compound  symmetry  system  theory  electron affinity [eV]
Cd2 S2 Te1 Zn1 (010)  Cm, monoclinic  slab thickness = 6.2 Å  r²SCAN+SOC  3.67